Crystal, Symmetry, Method, Result, experiment
Mo₇TaGdCa₈Sr₇Ba₈O₄₈, "P1, No. 1", DFT-r2SCAN, density 5.53 g/cm³; energy above competing phases 22 meV/atom; cohesive energy 5.90 eV/atom, -
Ag₆Ca₃As₄S₁₂, "R3, No. 146", DFT-r2SCAN, density 3.82 g/cm³; energy above competing phases 13 meV/atom; cohesive energy 3.53 eV/atom, -
rock-salt HfC, -, DFT-r2SCAN, density 12.66 g/cm³; energy above competing phases -79 meV/atom; cohesive energy 8.07 eV/atom; states at Fermi level 0.12 per eV per atom, "density 12.7 g/cm³ (cubic), cohesive energy 7.985 eV per atom (NaCl-type)"
Ti₆Sc₆ON₁₀, "C2/m, No. 12", DFT-r2SCAN, density 4.77 g/cm³; cohesive energy 6.60 eV/atom; states at Fermi level 0.245 per eV per atom, -
Fe₂NiAsTe₂, "Cmcm, No. 63", DFT-r2SCAN, density 6.89 g/cm³; energy above competing phases 101 meV/atom; cohesive energy 3.65 eV/atom; states at Fermi level 0.53 per eV per atom, -
Ba8Ta14WTcO48, C2, DFT-r2SCAN, density 6.91 g/cm³; energy above competing phases 28 meV/atom; cohesive energy 7.02 eV/atom, -
CuAu-ordered InCuTe₂, "P4̄m2, No. 115", r2SCAN+rVV10, density 6.03 g/cm³; energy above competing phases -24 meV/atom; cohesive energy 3.28 eV/atom, "InCuTe2 (I-42d): cohesive energy 2.78 eV per atom (heat of atomization); InCuTe2 (chalcopyrite, I-42d): density 6.1 g/cm³"
Hf₄Sc₂LiNaS₁₂, "Cm, No. 8", DFT-r2SCAN, density 4.29 g/cm³; energy above competing phases 11 meV/atom; cohesive energy 5.47 eV/atom, -